DFT results

According to PBEsol, Cu (Fm-3m) (at 4 GPa) has a total EPC strength λ of 0.112 and an electron mean free path at 300 K of 42.48 nm. When Cu (Fm-3m) at ambient pressure is measured, the electron–phonon coupling constant is 0.08 (femtosecond pump-probe reflectivity).